DFT results

formula  system  theory  remark  result
OH-covered m-HfO2(001) with 7.6 nm⁻² bridge-bonded OH, after one-for-one F-for-OH exchange of 0.9 OH nm⁻²  1.05 nm² cell  r²SCAN+rVV10  -  mean QTAIM (Bader) atomic charge of added F bonded to 2 Hf -0.77 e; average F–Hf bond length of added F bonded to 2 Hf 2.134 angstrom
originally bare (0001) face of alpha-Al2O3 after uptake of 2.9 HBr molecules per square nanometer  1.37 nm² cell  r²SCAN+rVV10  -  mean QTAIM (Bader) atomic charge of added H bonded to 1 O 0.63 e; average H–O bond length of added H bonded to 1 O 0.973 angstrom
Si(111)(2×2) + 3.9 H/nm², adsorbed on the bare adatom–rest-atom surface  1.53 nm² cell  r²SCAN+rVV10  -  mean QTAIM (Bader) atomic charge of added H bonded to 1 Si -0.67 e; average H–Si bond length of added H bonded to 1 Si 1.497 angstrom
0.8 HF/nm² adsorbed on hydroxylated monoclinic ZrO2(-111) with an initial bridging-OH coverage of 4.5 nm⁻²  1.33 nm² cell  r²SCAN+rVV10  a rebuilt layer, which a real surface needn't reach  mean QTAIM (Bader) atomic charge of added F bonded to 1 Zr -0.78 e; average F–Zr bond length of added F bonded to 1 Zr 2.034 angstrom
initially bare Ag(100), after adsorbing 0.8 Br per nm²  1.33 nm² cell  r²SCAN+rVV10  -  mean QTAIM (Bader) atomic charge of added Br bonded to 4 Ag -0.49 e; average Br–Ag bond length of added Br bonded to 4 Ag 2.845 angstrom
β-Si3N4(10-10) (clean starting surface, Cl(ads) surface density 1.5 nm⁻²)  1.32 nm² cell  r²SCAN+rVV10  a rebuilt layer, which a real surface needn't reach  mean QTAIM (Bader) atomic charge of added Cl bonded to 1 Si -0.78 e; average Cl–Si bond length of added Cl bonded to 1 Si 2.035 angstrom
rearranged configuration of a-Ta2O5 with surface OH after HF adsorption at 4.7 molecules/nm²  1.27 nm² cell  r²SCAN+rVV10  a rebuilt layer, which a real surface needn't reach; one patch of a glass that a learned potential made  mean QTAIM (Bader) atomic charge of added F bonded to 1 Ta -0.71 e; average F–Ta bond length of added F bonded to 1 Ta 1.934 angstrom
AlN(10-10), with one NH2 on each top Al and one H on each top N, after replacing 1.1 NH2 per nm² by Cl  0.93 nm² cell  r²SCAN+rVV10  -  mean QTAIM (Bader) atomic charge of added Cl bonded to 1 Al -0.84 e; average Cl–Al bond length of added Cl bonded to 1 Al 2.181 angstrom
(10-10) surface of wurtzite ZnO with 4.5 HBr per nm² adsorbed on the bare surface  1.34 nm² cell  r²SCAN+rVV10  -  mean QTAIM (Bader) atomic charge of added H bonded to 1 O 0.60 e; average H–O bond length of added H bonded to 1 O 0.977 angstrom
Al(111) + 10.9 Br/nm² (adsorbed on the bare surface)  0.83 nm² cell  r²SCAN+rVV10  a rebuilt layer, which a real surface needn't reach  mean QTAIM (Bader) atomic charge of added Br bonded to 1 Al -0.78 e; average Br–Al bond length of added Br bonded to 1 Al 2.254 angstrom
initially bare Ru(0001), after adsorbing 7.9 Cl per nm²  0.76 nm² cell  r²SCAN+rVV10  -  mean QTAIM (Bader) atomic charge of added Cl bonded to 2 Ru -0.46 e; average Cl–Ru bond length of added Cl bonded to 2 Ru 2.447 angstrom
diamond(100) slab with H surface coverage of 15.8 atoms per square nanometre, built from the bare (2×1) surface with symmetric dimers  1.01 nm² cell  r²SCAN+rVV10  r2SCAN+rVV10's magnetism here may be an artefact  mean QTAIM (Bader) atomic charge of added H bonded to 1 C -0.03 e; average H–C bond length of added H bonded to 1 C 1.095 angstrom
clean GaAs(110) surface after uptake of 5.9 Cl atoms/nm²  1.35 nm² cell  r²SCAN+rVV10  a rebuilt layer, which a real surface needn't reach  mean QTAIM (Bader) atomic charge of added Cl bonded to 2 Ga -0.60 e; average Cl–Ga bond length of added Cl bonded to 2 Ga 2.374 angstrom
Au(100) + 5.9 Br/nm² (adsorbed on the bare surface)  1.34 nm² cell  r²SCAN+rVV10  -  mean QTAIM (Bader) atomic charge of added Br bonded to 2 Au -0.27 e; average Br–Au bond length of added Br bonded to 2 Au 2.586 angstrom
fluorinated rutile SnO2(110) (4.7 terminal F/nm², 4.7 bridging F/nm²) after replacement of 3.1 O/nm² with 2 F each  1.29 nm² cell  r²SCAN+rVV10  a rebuilt layer, which a real surface needn't reach; sensitive to the slab's thickness  mean QTAIM charge of added fluorine bonded to 2 neighbouring Sn, with at least one such neighbour more than 0.6 Å above it -0.76 e; average distance between added F and its bonded Sn neighbors (2 in all, at least one more than 0.6 Å above it) 2.072 angstrom
α-quartz SiO2(0001) with 9.7 geminal silanols per nm², after replacing 3.5 OH per nm² by F  1.44 nm² cell  r²SCAN+rVV10  -  mean QTAIM (Bader) atomic charge of added F bonded to 1 Si -0.86 e; average F–Si bond length of added F bonded to 1 Si 1.577 angstrom